Computed values

r²SCAN on r²SCAN+rVV10 geometries gives a surface Ir atom (bonded to 9 Ir, and to Cl and Mo of the adsorbate; 0.1 Å above the adsorbate-free surface's top heavy atom) beside intact adsorbed MoO2Cl2 on bare Ir(111) (coverage 0.98 per nm²) (remark: partly dissociated, with a bond stretched by over 18%; at best metastable, as a reacted form is lower) a Bader effective charge of iridium in the ground state of 0.01 e and a Bader atomic charge q(Ir) in the core-hole final state, hole charge counted of -0.14 e.